First-principles data

DD-PBE0 on HSE06 geometries gives Ti<sub>Zr</sub> in m-ZrO<sub>2</sub> (charge -2, spin 1, about C1 symmetry, nucleus: Ti with 7 O at 2.15 to 2.35 Å, part of the defect and with the most spin) an integrated spin magnetization in the atom's Voronoi volume of 1.550 electrons.

LAK on r2SCAN geometries gives a Zn atom (bonded to 4 O; 3.89 Å from the defect) at interstitial H (charge -1; as a hydroxyl; nearest metals Ga at 2.4 Å, Zn at 2.5 Å, Zn at 2.5 Å, In at 2.6 Å and In at 3.1 Å) in a-InGaZnO<sub>4</sub> at a low density of 5.24 g/cm³ (remark: such values missed their lab check; a learned potential made the glass; metals trap two of the electrons, and in HSE06 such forms are almost never as stable as charge +1; includes a lasting rearrangement of the glass) a ⁶⁷Zn quadrupolar coupling constant C_Q of 30.0 MHz.

HSE06-D3(BJ)//r2SCAN+rVV10 predicts that the etch step CHF3(g) → CF2 (near the surface, with no covalent bond to it) + F (on 1 Al) + H (on 1 O) (CHF3 breaking its C-F bond) on bare (0001) surface of α-Al<sub>2</sub>O<sub>3</sub> (1.37 nm² supercell) (remark: not checked against measurements) has an energy of adsorption before the reaction step (negative if bound) of -0.73 eV and a ΔE<sub>rxn</sub> (separated reactants → product) of -0.12 eV.

RPBE//rev-vdW-DF2 gives the reaction CH3CH2CH2C* → CH3CH2CHC* + H* on Ni/Si-terminated NiSi(111) an E<sub>TS</sub> − E<sub>IS</sub>, with the adsorbed reactant as initial state of 0.86 eV.